1. NaSbO(O2) (C2/m, no. 12), (20-1) surface: r²SCAN surface energy γ 0.05 J m-2